Computed values

[DFT-r2SCAN] TaPt12Sn3 (P4/mmm): N(EF) = 0.20 per eV per atom
[DFT-r2SCAN] LaPd2Al3 (P6/mmm): N(EF) = 0.42 per eV per atom
[DFT-r2SCAN] hexagonal close-packed Os: N(EF) = 0.58 per eV per atom
[DFT-r2SCAN] Ca2Ni3Rh (R-3m): N(EF) = 0.53 per eV per atom
[DFT-r2SCAN] Sr3Au8In3 (C2/m): N(EF) = 0.41 per eV per atom
[r2SCAN+rVV10] LaCrC (P4/nmm): N(EF) = 0.68 per eV per atom
[DFT-r2SCAN] Mn6Sn2CN (P4/mmm): N(EF) = 0.33 per eV per atom
[DFT-r2SCAN] Ca5PdGa2 (I4/mcm): N(EF) = 0.65 per eV per atom
[DFT-r2SCAN] Sc3Cu2In4 (C2/m): N(EF) = 0.52 per eV per atom
[DFT-r2SCAN] LaNi2Si2 (I4/mmm): N(EF) = 0.71 per eV per atom
[DFT-r2SCAN] Y2RhSi3 (P6/mmm): N(EF) = 0.41 per eV per atom
[DFT-r2SCAN] La2Mg3Ag2 (C2/m): N(EF) = 0.64 per eV per atom